When a (11-20)-oriented rhombohedral NbW4 surface (R-3m) is calculated with r2SCAN, the γ_surf is 3.29 J/m2.
When monoclinic Al5As3Se3 (Cm) is calculated with HSE06, the calculated E_g^dir is 2.16 eV and the bandgap calculated with spin–orbit coupling (SOC) is 2.13 eV.
We ran r2SCAN on Mg5Au4Zn4 (I4/m) and found that its ρ_calc is 8.38 g/cm3, its energy above the convex hull of competing phases is 31 meV/atom, its cohesive energy of the solid is 2.56 eV/atom and its D(E_F) is 0.26 per eV per atom.
When Na2Ni3O5 (P-1) is calculated with r²SCAN+U, the E_form is -1.32 eV/atom.
We ran r²SCAN+U on the (103) surface of Bi2NiO6 (P42/mnm) (remark: may be polar) and found that its γ_surf is 1.06 J/m2.
We ran r2SCAN on a (110)-oriented tetragonal SrAg9Zn2 surface (I4_1/amd) and found that its workfunction is 3.69 eV.
We ran r²SCAN+rVV10 on monoclinic ordered CuAlTe1.5Se0.5 (C2) and found that its elastic shear modulus is 28 GPa and its elastic modulus is 73 GPa.
We ran r²SCAN+U on tetragonal Ca12Fe8Zr8Si3CO48 (I-4) and found that its ρ_calc is 4.21 g/cm3 and its energy above the convex hull of competing phases is 25 meV/atom.
We ran r2SCAN on a (101)-oriented monoclinic Hf8C2N3 surface (C2/m) and found that its γ_surf is 2.27 J/m2.
When a (10-10)-oriented trigonal HfZr2Mn9 surface (P3m1) is calculated with RPBE (remark: on the Zr2Mn side of (10−10), next to Mn and Zr), the DFT-RPBE N2 dissociation barrier relative to the adsorbed molecule is 0.83 eV and the dissociative chemisorption energy of N2 with fragments on neighbouring sites at the RPBE level is -3.47 eV.
When cubic In3S4 (I-43m) is calculated with r2SCAN, the elastic shear modulus is 28 GPa and the elastic modulus is 71 GPa.
We ran the study of doping limits (r²SCAN, against HSE06's band edges) on monoclinic Sr4LaO(BO3)3 (Cm) and found that its n-type doping limit below the conduction band minimum is 1.14 eV and its p-type doping limit above the VBM is 1.95 eV.
When Ag5SbS4 (Cmc21) is calculated with r²SCAN+rVV10, the ρ_calc is 6.38 g/cm3, the energy above the convex hull of competing phases is 6 meV/atom and the cohesive energy of the solid is 3.27 eV/atom. Experimentally, it has a density of 6.2 g/cm³ (stephanite).
When Zr5O2N4 (C2/m) (no spin) is calculated with r2SCAN, the ρ_calc is 6.46 g/cm3, the cohesive energy of the solid is 7.07 eV/atom and the D(E_F) is 0.32 per eV per atom.
We ran HSE06 on cubic BaSrNdSbO6 (F-43m) (remark: 4f levels left out) and found that its calculated E_g^dir is 5.38 eV and its bandgap calculated with spin–orbit coupling (SOC) is 5.38 eV.
When the (113) surface of CoNiB (Fmmm) is calculated with r2SCAN (remark: on (113), next to Co and Ni), the r2SCAN final-state (FS) energy of NH3 split into neighbouring adsorbates is -1.23 eV.
When orthorhombic CuSiAsTe (Pmn2_1) is calculated with r2SCAN, the cell volume per atom is 23.1 A^3/atom.
We ran r2SCAN on Mg16B144AsN15 (R3m) (no spin) and found that its ρ_calc is 2.64 g/cm3 and its cohesive energy of the solid is 6.05 eV/atom.
When rhombohedral ZnInAsS (R3m) is calculated with HSE06, the calculated band gap is 0.92 eV.
When Gd(OH)S (P21/m) is calculated with r2SCAN, the maximum atomic magnetic moment μ_max is 6.89 μ_B, the J_s is 0.00 T and the min(E_non-FM) − E_FM is -3 meV per magnetic atom.
When hexagonal Sc6TcBi2 (P-62m) is calculated with r2SCAN, the elastic shear modulus is 45 GPa and the elastic modulus is 111 GPa.
We ran r2SCAN on triclinic Cu8CoGa7O16 (P1) and found that its cell volume per atom is 11.7 A^3/atom.
When a (111)-oriented orthorhombic TaV surface (Cmmm) is calculated with r2SCAN, the γ_surf is 2.45 J/m2.
We ran r2SCAN on triclinic Ga14AlTiO24 (P1) and found that its elastic shear modulus is 80 GPa and its elastic modulus is 209 GPa.
When the (210) surface of Co2Ge (Pnma) is calculated with RPBE, the DFT-RPBE adsorption energy E_ads of O is 0.03 eV, the DFT-RPBE adsorption energy E_ads of C is 1.89 eV and the DFT-RPBE ΔΔE_ads(C − O) is 1.863 eV.
When quicklime (CaO) is calculated with r²SCAN+U, scaled to measurement, the Mn²⁺ emission energy (r2SCAN+U) is 2.03 eV.
We ran r²SCAN+U+rVV10 on orthorhombic bismuth ferrite and found that its E_form is -1.54 eV/atom.
We ran r2SCAN on a (131)-oriented monoclinic Zr6N5 surface (C2/m) and found that its r2SCAN molecular adsorption energy of H2O is -0.75 eV.
When orthorhombic Cd2ZnS3 (Imm2) is calculated with r2SCAN, the ionisation energy of a hydrogen-like donor is 30.4 meV, the orbit radius of a donor electron in the hydrogenic model is 26.1 Å and the total (electronic + ionic) dielectric constant ε_0 for screening of a point charge is 9.0.
When the (10-12) surface of 1T-MoS2 (P-3m1) is calculated with r²SCAN+rVV10 (remark: perhaps lowered by a distortion), the γ_surf is 0.31 J/m2.
We ran r2SCAN on a (10-14)-oriented rhombohedral CaPb(BO3)2 surface (R-3) and found that its ionization potential is 6.62 eV.
When C_i in cubic Zr3Zn2O (P4_132) is calculated with r2SCAN (remark: with one O atom pushed out of its site, with the framework broken), the C–host binding energy for a single guest atom is -0.50 eV.